Simulation summary

1. Rh(C2H4)2(C5H7O2) on NH-precovered Rh(111) (5.7 NH per nm²), 1.57 nm² cell, acac: acetylacetonate: optB88-vdW//rev-vdW-DF2 (remark: the same calculation in rev-vdW-DF2 missed its lab check on clean surfaces) energy of adsorption (negative = exothermic) -1.42 eV
2. substrate-free HfO2 film with a thickness of 6 cation layers, cut parallel to the (001) plane of the polar Pca21 crystal, polar c axis, 1 HF adsorbed on each surface per 26 Å² cell, surfaces labeled by the as-cut polarization: PBEsol on r²SCAN+rVV10 geometries (remark: not checked against measurements; the film left that phase as it relaxed, and what it became depends on the search) surface excess energy per unit area relative to the parent crystal and gaseous HF at 0 K, averaged over both sides 0.070 J/m², relative energy (references: bulk monoclinic P21/c and free HF, 0 K) 79.1 meV per cation
3. hydroxylated α-Al2O3(1-102) surface with 4.1 terminal and 4.1 bridging OH groups per nm², surface O atom (bonded to 3 Al, and to Al of the adsorbate; 1.2 Å below the adsorbate-free surface's top heavy atom) beside reacted AlMe3 (split into C2H6Al (on Al and O) and CH3 (on Al)), areal coverage of 0.82 per square nanometer: r²SCAN on r²SCAN+rVV10 geometries (remark: other products may be lower) net Bader charge of the oxygen atom in the ground state -1.68 e, Bader charge on O in the core-hole state, including the charge of the hole -0.98 e
4. interstitial O in amorphous In-Zn oxide (In:Zn = 5:1), at a site where it rests at charge 0 as a peroxide ion, with O bonded to In at 2.26 Å, In at 2.33 Å, and O bonded to Zn at 2.06 Å, In at 2.29 Å, In at 2.36 Å: DD-PBE0 (remark: a learned potential made the glass; not checked against measurements, and a related check on crystals missed; a single hole may be bound too weakly; one site in one model; includes a lasting rearrangement of the glass; a lower form of another sort isn't counted) (2−/−) defect level below the bottom of the conduction band 1.22 eV, (2−/−) defect level above the top of the valence band 1.16 eV
5. C-doped AlN (P63mc, 2.78% of Al sites substituted, 1.3×10²¹ cm⁻³), neutral dopants in periodic images, cell of undoped host at r2SCAN, Cs, no SOC: TASK on r²SCAN geometries (remark: not checked against measurements) calculated C p in-gap level position (minority spin, mean) relative to the valence band maximum 5.44 eV, calculated E − EV at the bottom of the minority-spin C p gap level 5.33 eV, calculated top of the minority-spin C p impurity band in the band gap, measured from the valence band maximum 5.50 eV, filling of the minority-spin C p level in the gap 0.0 %, C projection of the minority-spin C p-like in-gap band 49 %
6. (V_O + S) near the interface of amorphous SiO2 with overlying monoclinic HfO2(001), defect depth 0.2 Å from interface 1, host m-HfO2: TASK (remark: one site in one model; shallow levels aren't counted; the defect moves or rebonds away from this site; includes a wider rearrangement of the stack) lowest-formation-energy charge state at the VBM of monoclinic HfO2 2 e, stable charge with the Fermi level at the CBM of monoclinic HfO2 0.00 e
7. B-on-Si substitution at the coincidence heterointerface of Pnma NiSi(010) and WC-prototype TaN(0001) with Ta termination, most favorable segregation site, 1 solute per 1.42 nm², supercell with 5:19 surface cells, rotation angle 7.4°, in-plane strains in TaN of 3.5% and -3%: r2SCAN meta-GGA (remark: an idealized interface, with no sites tried inside the TaN) shortest B–Si interatomic distance involving the solute 2.00 Å, shortest B–Ta interatomic distance involving the solute 2.25 Å, shortest B–Ni interatomic distance involving the solute 2.27 Å, Bader charge of the B solute -1.57 e, Voronoi cell volume of the B solute 11.4 Å^3
8. amorphous indium gallium zinc oxide with an atomic ratio of In:Ga:Zn = 4:1:1, In atom (bonded to 6 O; 3.23 Å from the defect) at an O vacancy with one H 3.7 Å away (charge -1; as H on metal; the missing O was bonded to 4 In; the metals nearest to the vacant site are Ga at 1.7 Å, In at 1.7 Å, In at 1.8 Å, In at 3.2 Å and Zn at 3.6 Å): LAK on r²SCAN geometries (remark: such values missed their lab check, which had only other elements; a learned potential made the glass; it may ionize in a larger cell; metals trap two of the electrons, and in HSE06 such forms are almost never as stable as charge +1) nuclear quadrupole interaction constant C_Q(¹¹⁵In) -182 MHz
9. the reaction Ni(CH2CHCH2)Cp(g) + 2 SiH4(g) → NiSi2(s) + CpH(g) + 3/2 C2H2(g) + 9/2 H2(g): RPBE//rev-vdW-DF2 (remark: this method missed its lab check, putting depositions too far uphill) ZPE-uncorrected reaction energy (electronic energies only) 1.72 eV, ΔG_rxn (200 °C, each gas at 1 bar) -0.99 eV, ΔG_rxn (300 °C, each gas at 1 bar) -1.49 eV, ΔG_rxn (400 °C, each gas at 1 bar) -1.99 eV
10. Cl loss from SiCl4* to form SiCl3* and Cl* on the Si-terminated (112) facet of tetragonal-phase MoSi2 already carrying 16.9 Si adatoms per nm², slab cell with a surface area of 1.24 nm²: RPBE//rev-vdW-DF2 (remark: the surface itself rearranges; the layer rearranges into a lower form than its reference; the layer has a lower arrangement that the search missed; counts from the reactant's rearranged layer; DFT didn't follow the whole path; the reactant is unbound in this method, so this means little) activation energy from the adsorbed reactant 0.29 eV
11. *CH3OH → *CH3O + *H on Mo(321) predosed with iodine to 6.3 atoms nm⁻², slab cell with a surface area of 1.11 nm²: harmonic transition-state theory on rev-vdW-DF2 (remark: this method missed its lab check on clean surfaces' barriers; the layer rearranges into a higher form than its reference, and a lower one may exist; any barrier to entering the layer is left out) log10 γ (reaction probability per gas-phase collision with the surface, no blocking by the layer, 300 °C) -0.7
12. HfO2/SiO2 dielectric stack on the (001) surface of Si0.75Ge0.25 constrained in plane to the Si lattice constant, Si atom (bonded to 2 O at 1.64 to 1.67 Å and 2 Si at 2.34 to 2.39 Å; bonded to the added O; 0.4 Å into the Si0.75Ge0.25 from the Si0.75Ge0.25/SiO2 interface at the channel's upper face) at an O vacancy with added H and OH (charge 0; 0.2 Å into the amorphous SiO2 from the Si0.75Ge0.25/SiO2 interface at the channel's upper face) in a stack: r²SCAN ΔSCF on HSE06 geometries (remark: atoms' shifts narrowly missed their lab check; one small model of the interface; the alloy is an ordered stand-in; the frozen core made Si's shifts 12% too large in test molecules) shift in the silicon 2p core-electron binding energy from its mean inside the pristine Si0.75Ge0.25 1.93 eV
13. hydroxylated (-111) surface of monoclinic ZrO2 with 4.5 bridging OH groups per nm², N atom (bonded to 2 C and Ti; one of 2 alike) of intact adsorbed Ti(NMe2)4, areal coverage of 0.75 per square nanometer: r²SCAN ΔSCF on r²SCAN+rVV10 geometries (remark: its lab check passed, but had no case like this; a bond of the surface opens) binding energy Eb of the nitrogen 1s level with respect to the vacuum level of the surface without adsorbates (calibrated to one measured line) 402.47 eV
14. β-Si3N4(0001) with 6.0 NH2 and 6.0 NH per nm², reaction N-H* + Ni(acac)2 → N-Ni(acac)* + Hacac (first ligand exchange), 1.50 nm² cell: ωB97M-V//r²SCAN+rVV10 (remark: r2SCAN+rVV10 missed its lab check on barriers; a spin crossing wasn't calculated) transition-state energy relative to the adsorbed state 1.85 eV, apparent activation energy (TS relative to the separated reactants) 0.23 eV, reverse barrier from the adsorbed products 0.33 eV
15. hydroxylated cubic bixbyite In2O3(111) with 3.4 bridging OH groups per nm², reaction O-SnMe(NMe2)2* + H2O → O-SnMe(NMe2)(OH)* + HNMe2 (co-reactant's ligand exchange; following O-H* + SnMe(NMe2)3 → O-SnMe(NMe2)2* + HNMe2; the grafted Sn is bonded to one O of the surface), in-plane supercell area 1.78 nm²: transition-state theory on HSE06-D3(BJ)//r²SCAN+rVV10 (remark: r2SCAN+rVV10 missed its lab check on barriers; the barrier may be largely the molecule's release from another site) log k (base 10, s⁻¹) referenced to the adsorbed state, T = 400 °C 6.8
16. reaction NiCp(NO)* → Ni(cyclo[CCHCHCHCH])(NO)* + H* on Ni-terminated δ-Ni2Si(100) (axes b < a < c) precovered with 13.4 Si per nm², slab cell with a surface area of 1.05 nm²: optB88-vdW//rev-vdW-DF2 (remark: the same calculation in rev-vdW-DF2 missed its lab check on clean surfaces' barriers; an adsorbed state may be short-lived; the surface itself rearranges) activation energy from the adsorbed reactant 1.83 eV
17. bond scission of adsorbed Ti(CH3)Cl3 that gives TiCl3* and CH3* on the Al-terminated (110) surface of Al3Ti: rev-vdW-DF2 (remark: the program warned about an electronic state) length of the breaking Ti-C bond in the transition state 3.61 Å, TS imaginary mode frequency with a frozen slab (absolute value) 67 cm^-1, net Bader charge of the adsorbate at the transition state -1.83 e, zero-point energy correction to the forward activation energy -0.05 eV
18. MoCl5(ads) → MoCl4(ads) + Cl(ads) on Mo3Si(110) (Si termination, H precoverage 14.8 nm⁻²), slab cell with a surface area of 1.35 nm²: harmonic transition-state theory on rev-vdW-DF2 (remark: this method missed its lab check on clean surfaces' barriers; the layer rearranges into a higher form than its reference, and a lower one may exist; a lower path, on which other bonds change too, may exist; may be too fast, as any rise to the separated fragments isn't counted) lg(k_fwd/s⁻¹) at 200 °C 8.9, lg(k_fwd/s⁻¹) at 300 °C 9.6, lg(k_fwd/s⁻¹) at 400 °C 10.1
19. amorphous Ga-Zn oxide (Ga:Zn = 1:1), O atom (bonded to 2 Ga and 1 Zn; 3.10 Å from the defect) (the lower in coupling of 2 such) at an O vacancy (charge 0; the missing O was bonded to 1 Ga and 3 Zn; nearest metals Zn at 1.4 Å, Zn at 1.8 Å, Zn at 2.1 Å, Ga at 2.2 Å and Ga at 3.5 Å): r2SCAN meta-GGA (remark: such values missed their lab check; a learned potential made the glass; the sign means little, as η is near 1) ¹⁷O quadrupole coupling constant (C_Q) 5.29 MHz, ηQ 0.90
20. N vacancy close to the Si3N4/GaN interface for the two polar orientations of GaN, interface 2 between GaN (N face, (000-1)) and amorphous Si3N4, 2.2 Å into the Si3N4, 3 Si nearest neighbours, EF at VBM (GaN), with respect to N2 molecules: HSE06 hybrid DFT (remark: one site in one model; not converged with the cell's size; not checked against measurements) E_f (q = +1) -1.22 eV
21. amorphous In-Zn-O with In:Zn = 1:3, O atom (bonded to 4 Zn at 1.95 to 2.30 Å), undefected host, quenched structure no. 6: HSE06 on r²SCAN geometries (remark: such values missed their lab check; a learned potential made the glass) ¹⁷O quadrupole coupling constant (C_Q) 2.15 MHz
22. amorphous indium gallium zinc oxide with an atomic ratio of In:Ga:Zn = 3:1:1, O atom (bonded to 3 In; 1.72 Å from the defect) at interstitial H (charge +1; as a hydroxyl; nearest metals In at 2.3 Å, In at 2.6 Å, In at 2.7 Å, In at 2.9 Å and In at 3.3 Å): LAK on r²SCAN geometries (remark: such values missed their lab check; a learned potential made the glass; includes a lasting rearrangement of the glass) ¹⁷O quadrupole coupling constant (C_Q) 3.73 MHz
23. IrCp(CO)2 adsorbed on Ir(211) precovered with 1.6 (Cp) per nm², 1.82 nm² cell: optB88-vdW//rev-vdW-DF2 (remark: the same calculation in rev-vdW-DF2 missed its lab check on clean surfaces) energy of adsorption (negative = exothermic) -4.60 eV
24. anatase TiO2 co-doped with 1 Y and 1 P on Ti sites per 16 formula units, unstressed, most stable arrangement identified, Pm space group: r²SCAN+rVV10 (remark: not checked against measurements) lattice constant along the shortest axis 3.707 Å, second-longest lattice constant 3.860 Å, max(a, b, c) 9.778 Å, formula-unit volume 34.98 Å^3, maximum atomic offset with respect to the ideal structure 0.64 Å